Simulation summary

According to r2SCAN0, Ba₂Sr(BO₃)₂ (C2/c, monoclinic) has an εs of 9.2.

According to r2SCAN+U with independent particles and r2SCAN+U's gap, Ca₂FeOsO₆ (P2₁, monoclinic) (gap: own, wavelength: 589, thickness: 50) has a difference in optical absorption threshold between polarizations of 0.05 eV, a linear absorption coefficient at a wavelength of 589 nm of 25.95 per μm, a maximum theoretical power conversion efficiency (PCE) of a solar absorber layer 50 nm thick of 19.3 % and an independent-particle electronic dielectric constant of 7.16.

According to HSE06, Pb₂ZrO₆ (Pnnm, orthorhombic) has a net spin moment of 0.00 μ_B/atom.

At the r²SCAN level, Cu₃VTeS₃ (R3m, rhombohedral) shows a volumetric mass density of 4.64 g/cm³, a formation energy with respect to competing phases of -3 meV atom⁻¹ and an atomization energy per atom of 4.05 eV atom⁻¹.

At the r²SCAN level, Li₂HfWN₄ (Pc, monoclinic) shows a volumetric mass density of 7.42 g/cm³, a formation energy with respect to competing phases of 9 meV atom⁻¹ and an atomization energy per atom of 5.72 eV atom⁻¹.

According to r2SCAN+rVV10, CdGe6Te7 (R3m) has a shear modulus G of 19 GPa and an elastic modulus (E) of 49 GPa.

According to r2SCAN+rVV10, VTcS₄ (Pbcm, orthorhombic) has a volume per atom of 17.3 A^3/atom.

At the r²SCAN level, TmAcSc₂O₆ (Pmc2₁, orthorhombic) shows a volume per atom of 12.9 A^3/atom.